DFT results

## single Ne atom on a pristine freestanding 1H-MoTe2 monolayer
RPBE-D3(0) on r2SCAN+rVV10 geometries results
remark: r2SCAN+rVV10 missed its lab check on the few such cases measured
adsorption energy (in its physisorption well, negative if bound): -0.046 eV
energy relative to the free gas (in its well within the opening): 5.41 eV

## clean GaAs(001)-β2(2×4), reaction InCl(g) → InCl* (adsorption of a growth species), 2.55 nm² cell
ωB97M-V//r2SCAN+rVV10 results
remark: not checked against measurements
adsorption energy (negative if bound): -1.50 eV